* Si(001)–Si4O5N2 interface, Si atom (bonded to 1 H at 1.49 Å and 3 Si at 2.29 to 2.34 Å; bonded to the added H; 0.9 Å into the Si from the interface) at interstitial H (charge -1; 1.0 Å into the Si from the interface) in a stack: HSE06 ΔSCF (remark: atoms' shifts narrowly missed their lab check; one small model of the interface; a bond of the stack has broken; the frozen core made Si's shifts 12% too large in test molecules) core-level Si 2p binding-energy shift (relative to the same atom without the defect) -0.58 eV
* SiO2 on Si(111) (model 2), Si atom (bonded to 3 Si at 2.37 to 2.38 Å; 0.0 Å from the defect's centre; 1.2 Å into the Si from the interface) at a Si dangling bond (backed by three Si, a centre of the Pb family) (charge -1; 1.2 Å into the Si from the interface) in a stack: r2SCAN ΔSCF on HSE06 geometries (remark: atoms' shifts narrowly missed their lab check; one small model of the interface; the frozen core made Si's shifts 12% too large in test molecules) core-level Si 2p binding-energy shift (relative to the mean line inside the Si without the defect) -1.38 eV
* amorphous SiO2 on amorphous InGaZnO4 (model 2), Si atom (bonded to 4 O at 1.58 to 1.77 Å; 3.1 Å from the defect's centre; 5.5 Å into the amorphous SiO2 from the interface) at an O vacancy with added H (charge +3; 4.6 Å into the amorphous SiO2 from the interface) in a stack: r2SCAN ΔSCF on HSE06 geometries (remark: atoms' shifts narrowly missed their lab check; one small model of the interface; includes a wider rearrangement of the stack; atoms move off their sites; the passivant doesn't stay bonded at the defect; the frozen core made Si's shifts 12% too large in test molecules) core-level Si 2p binding-energy shift (relative to the same atom without the defect) 2.42 eV
* zinc-blende InP in F-43m, N on P's site next to Si on In's site, charge +1, atom: Si with 1 N at 1.79 Å and 3 P at 2.34 Å, part of the defect: PBEsol ΔSCF on r2SCAN geometries (remark: such values missed their lab check; one k-point can split like atoms by about 0.3 eV; the frozen core may make Si's shifts 10 to 20% too large) core-level Si 2p binding-energy shift (relative to Si on In's site at charge +1) 0.17 eV
* Hf0.5Zr0.5O2 on Si(001) with an interfacial SiO2 layer, Si atom (bonded to 1 H at 1.45 Å and 3 O at 1.61 to 1.71 Å; bonded to the added H; 1.2 Å into the amorphous SiO2 from the SiO2/Hf0.5Zr0.5O2 interface nearest the channel's lower face) at interstitial H (charge -1; 2.2 Å into the amorphous SiO2 from the SiO2/Hf0.5Zr0.5O2 interface nearest the channel's lower face) in a stack: PBEsol ΔSCF on HSE06 geometries (remark: atoms' shifts narrowly missed their lab check; one small model of the interface; the frozen core made Si's shifts 12% too large in test molecules) core-level Si 2p binding-energy shift (relative to the same atom without the defect) -1.04 eV, initial-state part of the Si 2p shift (relative to the same atom without the defect) -1.00 eV, final-state (screening) part of the Si 2p shift (relative to the same atom without the defect) -0.04 eV
* hexagonal La2O3 in P-3m1, Si on La's site next to Y on La's site, charge +1, atom: Si with 4 O at 1.64 to 1.68 Å, part of the defect: PBEsol ΔSCF on r2SCAN geometries (remark: such values missed their lab check; the frozen core may make Si's shifts 10 to 20% too large) core-level Si 2p binding-energy shift (relative to Si on La's site at charge +1) -0.03 eV
* o-phase Hf0.5Zr0.5O2(100) on an amorphous SiO2 layer, Si atom (bonded to 3 O at 1.60 to 1.75 Å and 1 Hf at 2.96 Å; 1.3 Å from the defect's centre; 0.2 Å into the amorphous SiO2 from the interface) at an O vacancy (charge 0; 0.4 Å into the orthorhombic Hf0.5Zr0.5O2 from the interface) in a stack: r2SCAN ΔSCF on HSE06 geometries (remark: atoms' shifts narrowly missed their lab check; one small model of the interface; the alloy is an ordered stand-in; the frozen core made Si's shifts 12% too large in test molecules) core-level Si 2p binding-energy shift (relative to the same atom without the defect) -1.25 eV
* SiO2/Si3N4 interface, Si atom (bonded to 2 O at 1.61 to 1.64 Å, 1 N at 1.70 Å and 1 Si at 2.42 Å; 1.3 Å from the defect's centre; 0.1 Å into the amorphous Si3N4 from the interface) at an O vacancy (charge -1; spin moment 1 μB; 0.3 Å into the amorphous Si3N4 from the interface) in a stack: PBEsol ΔSCF on HSE06 geometries (remark: atoms' shifts narrowly missed their lab check; one small model of the interface; the mean of any spin-split line; the carrier is trapped on other atoms nearby; the frozen core made Si's shifts 12% too large in test molecules) core-level Si 2p binding-energy shift (relative to the same atom without the defect) -1.39 eV
* Si3N4/GaN (polar faces), Si atom (bonded to 4 N at 1.77 to 1.91 Å; 3.5 Å from the defect's centre; 1.4 Å into the amorphous Si3N4 from the interface at the N face (000-1) of GaN) at interstitial H (charge +1; 0.2 Å into the amorphous Si3N4 from the interface at the N face (000-1) of GaN) in a stack: PBEsol ΔSCF on HSE06 geometries (remark: atoms' shifts narrowly missed their lab check; one small model of the interface; the frozen core made Si's shifts 12% too large in test molecules) core-level Si 2p binding-energy shift (relative to the same atom without the defect) 0.28 eV, initial-state part of the Si 2p shift (relative to the same atom without the defect) 0.29 eV, final-state (screening) part of the Si 2p shift (relative to the same atom without the defect) -0.01 eV
* C-type Y2O3, silicon-fluorine pair (Si_{Y}–F_{O}), charge -2, on the Y site with 6 O at 2.25 to 2.33 Å, atom: Si with 2 O at 1.77 to 1.79 Å, part of the defect: r2SCAN ΔSCF (remark: such values missed their lab check; the frozen core may make Si's shifts 10 to 20% too large) core-level Si 2p binding-energy shift (relative to Si on Y's site at charge +1) -4.00 eV, initial-state part of the Si 2p shift (relative to Si on Y's site at charge +1) -2.88 eV, final-state (screening) part of the Si 2p shift (relative to Si on Y's site at charge +1) -1.12 eV
* ZrO2 on Si(001) with an interfacial SiO2 layer, Si atom (bonded to 3 Si at 2.39 to 2.44 Å; 0.0 Å from the defect's centre; 0.2 Å into the Si from the Si/SiO2 interface at the channel's upper face) at a Si dangling bond (backed by three Si) (charge -1; 0.2 Å into the Si from the Si/SiO2 interface at the channel's upper face) in a stack: HSE06 ΔSCF (remark: atoms' shifts narrowly missed their lab check; one small model of the interface; the frozen core made Si's shifts 12% too large in test molecules) core-level Si 2p binding-energy shift (relative to the mean line inside the Si without the defect) -1.24 eV
* Si0.75Ge0.25 grown pseudomorphically on Si(001), Si atom (bonded to 3 Si at 2.35 to 2.40 Å; 2.1 Å from the defect's centre; 7.6 Å into the Si from the other interface) at a Si vacancy (charge -1; spin moment 1 μB; 7.5 Å into the Si from the interface) in a stack: HSE06 ΔSCF (remark: atoms' shifts narrowly missed their lab check; one small model of the interface; the mean of any spin-split line; includes a move of the unpaired electrons, which photoemission may not show; the frozen core made Si's shifts 12% too large in test molecules; includes this model's interface dipole) core-level Si 2p binding-energy shift (relative to the mean line inside the Si0.75Ge0.25 without the defect) -1.00 eV
* HfO2 on Si(001), Si atom (bonded to 3 Si at 2.35 to 2.43 Å and 1 Hf at 3.15 Å; 0.0 Å from the defect's centre; 0.3 Å into the Si from the interface) at a Si dangling bond (backed by three Si) (charge -1; 0.3 Å into the Si from the interface) in a stack: r2SCAN ΔSCF on HSE06 geometries (remark: atoms' shifts narrowly missed their lab check; one small model of the interface; the frozen core made Si's shifts 12% too large in test molecules) core-level Si 2p binding-energy shift (relative to the mean line inside the Si without the defect) -0.88 eV
* 4H-SiC, sulfur-sulfur pair (S_{C}–S_{C}), 4H polytype, charge 0, on the C site with 4 Si at 1.89 Å and the C site with 4 Si at 1.88 to 1.90 Å, atom: Si with 2 C at 1.81 Å, 2 S at 2.12 to 2.54 Å and 2 Si at 2.43 to 2.44 Å, 2.1 Å from the defect: PBEsol ΔSCF on r2SCAN geometries (remark: such values missed their lab check; the frozen core may make Si's shifts 10 to 20% too large) core-level Si 2p binding-energy shift (relative to the same site in the perfect crystal) -0.65 eV, core-level Si 2p binding-energy shift (relative to the mean over Si's sites in the perfect crystal) -0.63 eV
* cubic BAs, silicon-silicon pair (Si_{B}–Si_{As}), charge 0, atom: Si with 3 B at 2.01 Å and 1 Si at 2.24 Å, part of the defect: HSE06 ΔSCF on r2SCAN geometries (remark: such values missed their lab check; one k-point can split like atoms by about 0.3 eV; the frozen core may make Si's shifts 10 to 20% too large) core-level Si 2p binding-energy shift (relative to Si on B's site at charge +1) -2.04 eV
* Si(001)–Si3N4 interface, Si atom (bonded to 4 Si at 2.32 to 2.37 Å; 3.2 Å from the defect's centre; 7.9 Å into the Si from the other interface) at interstitial H (charge +1; 8.3 Å into the Si from the interface) in a stack: HSE06 ΔSCF (remark: atoms' shifts narrowly missed their lab check; one small model of the interface; the frozen core made Si's shifts 12% too large in test molecules) core-level Si 2p binding-energy shift (relative to the mean line inside the Si without the defect) 0.41 eV
* SiO2 on (001)-oriented Si0.5Ge0.5 strained to match the silicon lattice, Si atom (bonded to 2 Si at 2.31 to 2.34 Å and 1 Ge at 2.44 Å; 0.0 Å from the defect's centre; 0.7 Å into the Si0.5Ge0.5 from the interface) at a Si dangling bond (backed by two Si and one Ge, a centre of the Pb family) (charge -1; 0.7 Å into the Si0.5Ge0.5 from the interface) in a stack: PBEsol ΔSCF on HSE06 geometries (remark: atoms' shifts narrowly missed their lab check; one small model of the interface; the alloy is an ordered stand-in; the frozen core made Si's shifts 12% too large in test molecules) core-level Si 2p binding-energy shift (relative to the mean line inside the Si0.5Ge0.5 without the defect) -1.25 eV, initial-state part of the Si 2p shift (relative to the mean line inside the Si0.5Ge0.5 without the defect) -1.34 eV, final-state (screening) part of the Si 2p shift (relative to the mean line inside the Si0.5Ge0.5 without the defect) 0.09 eV
* pseudomorphic Ge on Si(001), Si atom (bonded to 1 H at 1.65 Å, 2 Si at 2.33 Å and 2 Ge at 2.37 to 2.57 Å; bonded to the added H; 1.0 Å into the Si from the interface) at interstitial H (charge -1; 1.9 Å into the Si from the interface) in a stack: r2SCAN ΔSCF on HSE06 geometries (remark: atoms' shifts narrowly missed their lab check; one small model of the interface; the frozen core made Si's shifts 12% too large in test molecules) core-level Si 2p binding-energy shift (relative to the same atom without the defect) -0.41 eV
* cubic GaP, silicon-nitrogen pair (Si_{Ga}–N_{P}), charge -1, atom: Si with 1 N at 1.72 Å, 2 P at 2.41 Å and 1 Ga at 2.48 Å, part of the defect: PBEsol ΔSCF on r2SCAN geometries (remark: such values missed their lab check; one k-point can split like atoms by about 0.3 eV; the frozen core may make Si's shifts 10 to 20% too large) core-level Si 2p binding-energy shift (relative to Si on Ga's site at charge +1) -1.10 eV
* 2H-AlN, silicon-gallium pair (Si_{Al}–Ga_{Al}), charge -1, atom: Si with 4 N at 1.68 to 1.80 Å, part of the defect: HSE06 ΔSCF on r2SCAN geometries (remark: such values missed their lab check; the frozen core may make Si's shifts 10 to 20% too large) core-level Si 2p binding-energy shift (relative to Si on Al's site at charge +1) -1.36 eV
* amorphous SiO2 with a monoclinic HfO2(001) overlayer, Si atom (bonded to 4 O at 1.59 to 1.71 Å; 2.3 Å from the defect's centre; 1.5 Å into the amorphous SiO2 from the interface) at interstitial H (charge +1; 3.3 Å into the amorphous SiO2 from the interface) in a stack: r2SCAN ΔSCF on HSE06 geometries (remark: atoms' shifts narrowly missed their lab check; one small model of the interface; the frozen core made Si's shifts 12% too large in test molecules) core-level Si 2p binding-energy shift (relative to the same atom without the defect) 1.40 eV
* SiO2 on (001)-oriented Si0.75Ge0.25 strained to match the silicon lattice, Si atom (bonded to 1 O at 1.68 Å, 2 Si at 2.34 to 2.46 Å and 1 Ge at 2.44 Å; 1.4 Å from the defect's centre; 0.9 Å into the amorphous SiO2 from the interface) at an O vacancy (charge 0; 1.8 Å into the amorphous SiO2 from the interface) in a stack: PBEsol ΔSCF on HSE06 geometries (remark: atoms' shifts narrowly missed their lab check; one small model of the interface; the alloy is an ordered stand-in; the frozen core made Si's shifts 12% too large in test molecules; includes this model's interface dipole) core-level Si 2p binding-energy shift (relative to the mean line inside the Si0.75Ge0.25 without the defect) 1.03 eV, initial-state part of the Si 2p shift (relative to the mean line inside the Si0.75Ge0.25 without the defect) 0.62 eV, final-state (screening) part of the Si 2p shift (relative to the mean line inside the Si0.75Ge0.25 without the defect) 0.41 eV
* SiO2 film on (11-20)-oriented 4H-SiC, Si atom (bonded to 1 H at 1.46 Å, 2 O at 1.63 to 1.64 Å and 1 C at 1.88 Å; 1.7 Å from the defect's centre; 0.7 Å into the amorphous SiO2 from the interface) at an O vacancy (charge +2; 1.7 Å into the amorphous SiO2 from the interface) in a stack: r2SCAN ΔSCF on HSE06 geometries (remark: atoms' shifts narrowly missed their lab check; one small model of the interface; a bond of the stack has broken; the frozen core made Si's shifts 12% too large in test molecules) core-level Si 2p binding-energy shift (relative to the same atom without the defect) 0.43 eV
* zinc-blende GaAs, silicon-sulfur pair (Si_{Ga}–S_{As}), charge 0, atom: Si with 3 As at 2.44 to 2.45 Å and 1 S at 3.10 Å, part of the defect: r2SCAN ΔSCF (remark: such values missed their lab check; one k-point can split like atoms by about 0.3 eV; the frozen core may make Si's shifts 10 to 20% too large) core-level Si 2p binding-energy shift (relative to Si on Ga's site at charge +1) -1.72 eV, initial-state part of the Si 2p shift (relative to Si on Ga's site at charge +1) -1.83 eV, final-state (screening) part of the Si 2p shift (relative to Si on Ga's site at charge +1) 0.11 eV
* metal-insulator-metal stack (amorphous SiO2, TiN(001) electrodes, O excess of 1.7 atoms/nm²), Si atom (bonded to 1 H at 1.50 Å and 3 O at 1.60 to 1.71 Å; bonded to the added H; 2.6 Å into the amorphous SiO2 from the electrode's outer plane) at H on O's site (2.0 Å into the amorphous SiO2 from the electrode's outer plane) in a stack: LAK ΔSCF on r2SCAN geometries (remark: atoms' shifts narrowly missed their lab check; one small model of the interface; the shift's zero is unsure by a few tenths of an eV; the frozen core made Si's shifts 12% too large in test molecules) core-level Si 2p binding-energy shift (relative to the mean line 3 to 5.5 Å from the metal in the amorphous SiO2 without the defect) -0.80 eV
* Si0.75Ge0.25(001) channel strained to Si with HfO2/SiO2 as gate dielectric, Si atom (bonded to 1 H at 1.48 Å, 2 Si at 2.33 Å and 1 Ge at 2.38 Å; bonded to the added H; 1.6 Å into the Si0.75Ge0.25 from the Si0.75Ge0.25/SiO2 interface at the channel's upper face) at a Si vacancy with added 3 H (charge +1; 2.9 Å into the Si0.75Ge0.25 from the Si0.75Ge0.25/SiO2 interface at the channel's upper face) in a stack: HSE06 ΔSCF (remark: atoms' shifts narrowly missed their lab check; one small model of the interface; the alloy is an ordered stand-in; the frozen core made Si's shifts 12% too large in test molecules) core-level Si 2p binding-energy shift (relative to the same atom without the defect) 0.16 eV
* CuAu-I ordered InGaAs2 in P-4m2, Si on In's site next to interstitial H, In and Ga in alternate (001) planes (the real alloy is mostly random), charge 0, atom: Si with 1 H at 1.52 Å and 4 As at 2.39 to 2.91 Å, part of the defect: PBEsol ΔSCF on r2SCAN geometries (remark: such values missed their lab check; one k-point can split like atoms by about 0.3 eV; the frozen core may make Si's shifts 10 to 20% too large) core-level Si 2p binding-energy shift (relative to Si on Ga's site at charge +1) -0.75 eV
* Si(001)/SiO2/HfO2 structure with lanthanum incorporated in the gate dielectric, Si atom (bonded to 3 O at 1.56 to 1.66 Å and 1 F at 1.66 Å; bonded to the added F; 0.6 Å into the amorphous HfO2 from the SiO2/HfO2 interface nearest the channel's upper face) at an O vacancy with added F (charge +1; at the SiO2/HfO2 interface nearest the channel's upper face) in a stack: PBEsol ΔSCF on HSE06 geometries (remark: atoms' shifts narrowly missed their lab check; one small model of the interface; a final state kept from drawing electrons into an empty level; the frozen core made Si's shifts 12% too large in test molecules) core-level Si 2p binding-energy shift (relative to the same atom without the defect) 1.31 eV, initial-state part of the Si 2p shift (relative to the same atom without the defect) 1.16 eV, final-state (screening) part of the Si 2p shift (relative to the same atom without the defect) 0.15 eV
* pseudomorphic Si0.5Ge0.5 on Si(001), Si atom (bonded to 2 Si at 2.36 to 2.37 Å and 1 Ge at 2.56 Å; 2.0 Å from the defect's centre; 0.8 Å into the Si from the interface) at a Ge vacancy (charge 0; 0.7 Å into the Si0.5Ge0.5 from the interface) in a stack: HSE06 ΔSCF (remark: atoms' shifts narrowly missed their lab check; one small model of the interface; includes a wider rearrangement of the stack; atoms move off their sites; the frozen core made Si's shifts 12% too large in test molecules) core-level Si 2p binding-energy shift (relative to the same atom without the defect) 0.03 eV
* β-Ga2O3, silicon-beryllium pair (Si_{Ga}–Be_{Ga}), charge 0, on the Ga site with 4 O at 1.84 to 1.87 Å, atom: Si with 4 O at 1.64 to 1.67 Å, part of the defect: PBEsol ΔSCF on r2SCAN geometries (remark: such values missed their lab check; the frozen core may make Si's shifts 10 to 20% too large) core-level Si 2p binding-energy shift (relative to Si on Ga's site at charge +1) -0.39 eV
* baddeleyite-type HfO2, copper-silicon pair (Cu_{i}–Si_{Hf}), charge -1, atom: Si with 3 O at 1.68 to 1.73 Å and 1 Cu at 2.16 Å, part of the defect: PBEsol ΔSCF on r2SCAN geometries (remark: such values missed their lab check; the frozen core may make Si's shifts 10 to 20% too large) core-level Si 2p binding-energy shift (relative to Si on Hf's site at charge 0) -2.55 eV
* Si3N4/Al0.25Ga0.75N (polar faces), Si atom (bonded to 2 N at 1.79 to 1.82 Å, 1 Si at 2.33 Å and 1 Ga at 2.40 Å; 1.1 Å from the defect's centre; 1.6 Å into the amorphous Si3N4 from the interface at the metal face (0001) of Al0.25Ga0.75N) at an N vacancy (charge -1; 1.2 Å into the amorphous Si3N4 from the interface at the metal face (0001) of Al0.25Ga0.75N) in a stack: r2SCAN ΔSCF on HSE06 geometries (remark: atoms' shifts narrowly missed their lab check; one small model of the interface; the frozen core made Si's shifts 12% too large in test molecules) core-level Si 2p binding-energy shift (relative to the same atom without the defect) -1.62 eV